First-principles data

low-density amorphous InGaZnO4 (5.53 g/cm³), O atom (bonded to 1 In and 3 Zn; 2.75 Å from the defect) at interstitial H (charge -1; as H on metal; nearest metals Zn at 1.6 Å, Zn at 1.7 Å, Zn at 2.9 Å, Zn at 3.1 Å and In at 3.3 Å)
functional: LAK on r2SCAN geometries
remark: such values missed their lab check; a learned potential made the glass; usually not the lowest form at this charge
¹⁷O quadrupole coupling constant (C_Q): 3.47 MHz